Calculated properties

| crystal | symmetry | case | functional | result |
|---|---|---|---|---|
| Ni4 Pd3 | R3m, rhombohedral | (11-20) surface plane, 5.2 Å slab | r²SCAN | mean distance to the nearest neighbour 2.450 Å; distance between the film's outermost nuclei 4.202 Å; shortest distance between two atoms 2.336 Å |
| Ba1 La1 Sb1 | I4/mmm, tetragonal | point defect La_{i}^{0}, 30-atom host supercell | r2SCAN+SOC | density of states within about 0.4 eV of the Fermi level 0.989 states/eV per atom |
| Pt3 Ru1 Si4 Zr2 | P-4m2, tetragonal | point defect Sc_{Zr}, 1/8 substitution | r²SCAN | lattice constant a 3.928 Å; lattice constant c 10.37 Å; mean distance from the doped site to its 12 nearest neighbours 3.042 Å; change in volume per atom 0.071 % |
| Ga1 Ni2 Y1 | R-3m, rhombohedral | (11-20) surface plane, 12.3 Å slab | AM05 | work function 3.73 eV |